crystal & space group & theory & result \\
\hline
monoclinic Ni3Ca2Ba2C5 & No. 12 & r2SCAN & localized surface plasmon resonance quality factor −ε1/ε2 at 532 nm 0.00; reflectance (532 nm) 33 %; visible light transmittance of a film 10 nm thick 47 % \\
rhombohedral Pb2BaSb2 & No. 166 & r2SCAN+rVV10 & localized surface plasmon resonance quality factor −ε1/ε2 at 532 nm 0.00; reflectance (532 nm) 52 %; visible light transmittance of a film 10 nm thick 17 %; difference in %R between polarizations (λ = 532 nm) 11 points \\
pyrite-type OsTe2 & - & r2SCAN & localized surface plasmon resonance quality factor −ε1/ε2 at 532 nm 0.00; reflectance (532 nm) 46 %; visible light transmittance of a film 10 nm thick 26 % \\
tetragonal SnMgBa & No. 129 & r2SCAN & localized surface plasmon resonance quality factor −ε1/ε2 at 532 nm 0.00; reflectance (532 nm) 50 %; visible light transmittance of a film 10 nm thick 21 %; difference in %R between polarizations (λ = 532 nm) 1 points \\
monoclinic Al2Sr3Ge4 & No. 12 & r2SCAN & localized surface plasmon resonance quality factor −ε1/ε2 at 532 nm 0.00; reflectance (532 nm) 49 %; visible light transmittance of a film 10 nm thick 21 %; difference in %R between polarizations (λ = 532 nm) 6 points \\
alpha-FeSi2 & - & r2SCAN & localized surface plasmon resonance quality factor −ε1/ε2 at 532 nm 0.00; reflectance (532 nm) 44 %; visible light transmittance of a film 10 nm thick 26 %; difference in %R between polarizations (λ = 532 nm) 15 points \\
tetragonal Sr2Sb & No. 139 & r2SCAN+rVV10 & localized surface plasmon resonance quality factor −ε1/ε2 at 532 nm 0.00; reflectance (532 nm) 33 %; visible light transmittance of a film 10 nm thick 56 %; difference in %R between polarizations (λ = 532 nm) 1 points \\